| Compound | Space group | Functional | Result |
|---|---|---|---|
| Hf5Ga3 | P63/mcm | r2SCAN | logarithmic volume derivative of the magnetic moment 1.98; bulk modulus of elasticity 128 GPa |
| Mg14GaSb | Amm2 | r2SCAN | imaginary part of the dielectric constant due to interband transitions at 0.5 eV 187; imaginary part of the dielectric constant due to interband transitions at 0.75 eV 121; imaginary part of the dielectric constant due to interband transitions at 1 eV 83; imaginary part of the dielectric constant due to interband transitions at 1.25 eV 54; imaginary part of the dielectric constant due to interband transitions at 1.5 eV 31; imaginary part of the dielectric constant due to interband transitions at 2 eV 15 |